Calculations on gallium diffusion by exchange with a vacancy in RuTi (space group No. 221) (on Ti's site, paired with a vacancy of Ti) with r2SCAN meta-GGA yield a QTAIM (Bader) net atomic charge of Ga at the saddle point of 0.25 e, a Ga magnetic moment at the saddle point of 0 μ_B, a relaxation volume at the saddle point of -2.6 Å3, a shortest Ga-Ru interatomic distance at the saddle point of 2.65 angstrom and a shortest Ga-Ti interatomic distance at the saddle point of 2.98 angstrom.
With r²SCAN on r²SCAN+rVV10 geometries, we obtain for a surface Ga atom (bonded to 3 O, and to Cl of the adsorbate; 0.1 Å below the adsorbate-free surface's top heavy atom; one of 4 alike) beside reacted Si2Cl6 (split into Cl4Si2 (on O) and 2 × Cl (on Ga)) on bare β-Ga2O3(010) (coverage 0.73 per nm²) (remark: the surface is metastable, as it has a lower form; other products may be lower) a Ga Bader charge (ground state) of 1.84 e, a QTAIM charge of Ga in the presence of the core hole, including the hole's charge of 2.19 e and a range of initial-state Ga 2p3/2 core-level shifts among like atoms (max − min) of 0.43 eV.
Calculations on Ga migration by the interstitial mechanism in VN (space group P-6m2) with r2SCAN meta-GGA yield a QTAIM (Bader) net atomic charge of Ga at the saddle point of 0.97 e, a Ga magnetic moment at the saddle point of 0 μ_B, a relaxation volume at the saddle point of 20.5 Å3, a shortest Ga-N interatomic distance at the saddle point of 1.76 angstrom and a shortest Ga-V interatomic distance at the saddle point of 2.10 angstrom.
With r2SCAN meta-GGA, we obtain for the (V_As + Sn_Ga) complex in gallium arsenide (charge +2, atom: Ga with 3 As at 2.40 Å, 2.9 Å from the defect) a net Bader charge on Ga in the ground state of 0.61 e and a Δq_Bader(Ga) relative to the pristine bulk of -0.06 e.
Calculations on gallium diffusion by exchange with a vacancy in tungsten (space group No. 223) (on W's site, paired with a vacancy of W) with r2SCAN meta-GGA yield a QTAIM (Bader) net atomic charge of Ga at the saddle point of -0.17 e, a Ga magnetic moment at the saddle point of 0 μ_B, a relaxation volume at the saddle point of -7.8 Å3 and a shortest Ga-W interatomic distance at the saddle point of 2.54 angstrom.
With r2SCAN meta-GGA, we obtain for an Ga atom dissolved interstitially in amorphous TiB₂ (relaxed from the largest voids, mean over sites) (remark: a learned potential made the glass) an atoms-in-molecules (AIM) charge on Ga at the saddle of the easiest diffusion jump of 0.09 e, a volume assigned to gallium by Bader partitioning at the transition state of the lowest-activation-energy hop of 14.0 Å3, a local magnetic moment of Ga at the transition state of the lowest-barrier jump of 0 μ_B and a minimum Ga–neighbour separation at the saddle point of the most facile hop of 2.08 angstrom.
Calculations on the (P_N + Ca_Ga) complex in gallium nitride (charge +1) with r2SCAN meta-GGA yield a net Bader charge of one gallium atom located 3.5 Å from the centre of the defect of 1.61 e, a N Bader charge (mean of 2 atoms, 3.6 Å from defect centre) of -1.60 e, a net Bader charge of one nitrogen atom located 3.8 Å from the centre of the defect of -1.60 e, a Ga Bader charge (mean of 2 atoms, 4.1 Å from defect centre) of 1.62 e, a net Bader charge of one gallium atom located 5.3 Å from the centre of the defect of 1.53 e and a net Bader charge of one nitrogen atom located 5.6 Å from the centre of the defect of -1.60 e.
Calculations on the (Hᵢ + Ga_Si) complex in 4H-silicon carbide (4H polytype, charge 0, on the Si site with 4 C at 1.89 to 1.90 Å, atom: Ga with 1 H at 1.70 Å and 4 C at 1.92 to 2.45 Å, part of the defect) with r2SCAN meta-GGA yield a net Bader charge on Ga in the ground state of 1.23 e.
Calculations on substitutional Ga on the Ta site in amorphous Ta₅₀C₂₅N₂₅ (mean over sites) with r2SCAN meta-GGA (remark: a learned potential made the glass) yield a QTAIM charge of Ga of 0.56 e, a V_Bader(Ga) of 13.1 Å3, a magnetic moment of Ga of 0 μ_B and a nearest-neighbor distance of Ga of 2.09 angstrom.
With r2SCAN meta-GGA, we obtain for the point defect Cd_Ga in gallium phosphide (charge -1, atom: Ga with 4 P at 2.32 to 2.37 Å, 3.9 Å from the defect) a net Bader charge on Ga in the ground state of 0.80 e and a Δq_Bader(Ga) relative to the pristine bulk of 0.00 e.
With r2SCAN meta-GGA, we obtain for the point defect Ga_C in molybdenum monocarbide (space group No. 187) a q_Bader(Ga) of -0.15 e, a local magnetic moment on Ga of 0 μ_B, a trace of the relaxation volume tensor of 11.4 Å3, a minimum Ga-Mo distance of 2.34 angstrom and a minimum Ga-C distance of 2.82 angstrom.
With r²SCAN on r²SCAN+rVV10 geometries, we obtain for a Ga atom (in C2H6GaO; bonded to O and C, and to 2 O of the surface) of the adsorbed product of the step O-GaEt2* + H2O → O-GaEt(OH)* + C2H6 (earlier: GaEt3 binds at O-H and loses Et as C2H6) on hydroxylated rutile SnO₂(110), 4.7 OH_t and 4.7 OH_b per nm² (coverage 0.78 per nm²) (remark: the product may have lower forms) a Ga Bader charge (ground state) of 1.66 e, a QTAIM charge of Ga in the presence of the core hole, including the hole's charge of 2.01 e and an adsorbate's uptake of Bader electrons in response to core ionisation (overstates the charge transfer) of 0.30.